Simulation summary

Task: estimate the HSE06-D3(BJ)//r²SCAN+rVV10 result for the reaction Al* + F* + Zn(C2H5)2(g) → Al(C2H5)* + ZnF(C2H5)(g) at a top Al atom (originally bonded to 2 O and 2 F) on amorphous Al2O3 surface with an F coverage of 7.2 nm⁻² (periodic surface cell, 1.11 nm² in area) (remark: not checked against measurements; one patch of a glass that a learned potential made; the surface is metastable, as it has a lower form).
Answer: reaction energy of ligand uptake 0.57 eV